{"compound": "amorphous TiSi2O6", "system": "one triplet O2 molecule, at one cell's bottleneck, in a ring of 2 Ti, 4 Si and 6 O atoms, centred 1.97 Å from the nearest atom of the undisturbed glass, closest contact O to O 2.52 Å, at the transition state", "method": "r²SCAN+rVV10", "remark": "a learned potential made the glass; the search can miss sites where the gas takes an electron or reacts", "Bader charge of the molecule [e]": -0.06, "share of the free molecule's spin that stays on it": 0.98, "bond length in the molecule [Å]": 1.227, "largest displacement of an atom of the glass [Å]": 0.69, "strain energy of the glass [eV]": 0.35}